| formula | symmetry | theory | elastic shear modulus [GPa] | Young's modulus [GPa] |
|---|---|---|---|---|
| NaZr3Te6 | P-31m | r²SCAN+rVV10 | 17 | 42 |